DFT results

bilayer of WSiGeN4 (N-Ge-N-W-N-Si-N from the bottom) on WSi2N4 midway between AbBcBbA BaAcAaB and AbBcBbA CbBaBbC stacking, anion positions in capital letters, lowest plane first, strained to remove the lattice mismatch / LDA (remark: not checked against measurements) / energy relative to AbBcBbA BaAcAaB stacking: 32.64 meV per unit cell / interlayer spacing between the facing atomic planes: 3.047 Å / electrostatic potential step (vacuum above minus below): 543.1 mV
a bilayer of MoSiGeN4 (N-Si-N-Mo-N-Ge-N from the bottom) on MoSiGeN4 (N-Ge-N-Mo-N-Si-N from the bottom) in AbBcBbA CbBaBbC stacking, sites lettered from the bottom, anions in capitals / HSE06-D3(BJ) on r2SCAN+rVV10 geometries (remark: not checked against measurements; sensitive to the layer spacing, which this method didn't relax) / energy relative to AbBcBbA BaAcAaB stacking: 71.21 meV per unit cell
bilayer of WSiGeN4 (N-Si-N-W-N-Ge-N from the bottom) on MoSi2N4 midway between AbBcBbA BaAcAaB and AbBcBbA CbBaBbC stacking, anion positions in capital letters, lowest plane first, strained to remove the lattice mismatch / optB86b-vdW (remark: not checked against measurements) / energy relative to AbBcBbA BaAcAaB stacking: 35.35 meV per unit cell / interlayer spacing between the facing atomic planes: 3.081 Å / electrostatic potential step (vacuum above minus below): -543.6 mV
bilayer of WSiGeN4 (N-Si-N-W-N-Ge-N from the bottom) in AbBcBbA AcCbCcA stacking, stacking listed bottom to top, anions in uppercase / LDA (remark: not checked against measurements) / energy relative to AbBcBbA BaAcAaB stacking: 70.04 meV per unit cell / interlayer spacing between the facing atomic planes: 3.572 Å / electrostatic potential step (vacuum above minus below): -972.6 mV